Task: estimate the r2SCAN shifted to the HSE06 gap result for Rb2KAgF5 [C2/m, No. 12].
Answer: n(589 nm) for E ⊥ bc 1.53, refractive index at 589 nm for light polarized along b 1.54 and RI at 589 nm (along c) 3.30

Task: estimate the r2SCAN+rVV10 shifted to the HSE06 gap result for C12H18CdN10O10P2 [P-1, No. 2].
Answer: index of refraction at 19° to the a-axis for a wavelength of 589 nm 1.53, 589 nm refractive index for polarization 19° off the c-axis 1.79 and RI at 589 nm (vibration direction 23° from b) 1.95

Q: What does r2SCAN+rVV10 shifted to the HSE06 gap give for CsCu2NbTe4 [Pna21, No. 33]?
A: The RI at 589 nm (along a) is 3.62, the refractive index at 589 nm for light polarized along b is 3.57 and the RI at 589 nm (along c) is 3.77.

Task: estimate the r2SCAN shifted to the HSE06 gap result for BaCd2Ti2O7 [Imm2, No. 44].
Answer: RI at 589 nm (along a) 2.22, refractive index at 589 nm for light polarized along b 2.11 and RI at 589 nm (along c) 2.08

Q: What does r2SCAN+U+rVV10 shifted to the HSE06 gap give for K5TiCl8 [Cmmm, No. 65]?
A: The RI at 589 nm (along a) is 1.58, the refractive index at 589 nm for light polarized along b is 1.56 and the RI at 589 nm (along c) is 1.59.

Q: What does r2SCAN+rVV10 shifted to the HSE06 gap give for MgInGaSe4 [I-4, No. 82]?
A: The refractive index at 589 nm (E ⊥ c) is 2.60 and the RI at 589 nm (along c) is 2.61.

Q: What does r2SCAN+U shifted to the HSE06 gap give for CoPt3O6 [Cmmm]?
A: The RI at 589 nm (along a) is 3.10, the refractive index at 589 nm for light polarized along b is 3.18 and the RI at 589 nm (along c) is 2.70.

Task: estimate the r2SCAN shifted to the HSE06 gap result for Zn(HSeO3)2 [P21/c, No. 14].
Answer: refractive index at 589 nm for light polarized along b 1.77, index of refraction at 23° to the a-axis for a wavelength of 589 nm 1.86 and 589 nm refractive index for polarization 54° off the c-axis 1.87